Computed values

aqueous cleavage of the Si-B bond of Si(OH)3-BH3⁻ (a cluster model of boron-doped silicon) by OH⁻, reactants plus 3 explicit H2O, etchant conc. 1 M, dissociative mechanism by ωB97M-V/SMD//B3LYP-D4 (remark: this method missed its lab check; continuum solvation is poor at so high a charge) → electronic energy of the reactant complex relative to the separated reactants -49.8 kJ/mol, electronic energy of the first transition state relative to the separated reactants (Si-B breaks and 2 H transfers) 72.2 kJ/mol, electronic energy of the intermediate relative to the separated reactants (with the bond broken and nothing in its place) -36.2 kJ/mol, electronic energy of the second transition state relative to the separated reactants (Si-O forms) -7.1 kJ/mol, electronic energy of the product complex relative to the separated reactants -176.5 kJ/mol
the aqueous cleavage of the Si-O bond of Si(OH)3-OAl(OH)2(H2O) (a cluster model of a silicate of Al) by acid hydrolysis with H3O⁺, 3 further explicit waters, etchant at 1 mol/L, associative path by ωB97M-V/SMD//B3LYP-D4 (remark: this method missed its lab check; includes the metal's uptake of water; the metal may hold too few waters; forms with a further bridge, which can be much lower, were left out) → electronic energy of the reactant complex relative to the separated reactants -88.1 kJ/mol, electronic energy of the first transition state relative to the separated reactants (Si-O forms and 2 H transfers) -23.7 kJ/mol, electronic energy of the first intermediate relative to the separated reactants (adduct) -29.6 kJ/mol, electronic energy of the second transition state relative to the separated reactants (H transfer) -11.6 kJ/mol, electronic energy of the second intermediate relative to the separated reactants (adduct) -27.8 kJ/mol, electronic energy of the third transition state relative to the separated reactants (Si-O breaks) -18.5 kJ/mol